| Crystal | System | Functional | Remark | Segregation energy from a substitutional site in bulk Ru (negative if bound) (most stable site) [eV] |
|---|---|---|---|---|
| Ti solute at the (112̄2)[11̄00] symmetrical tilt grain boundary in hcp Ru | one solute per 0.95 nm² of boundary area | r²SCAN | this method missed its lab check | -0.28 |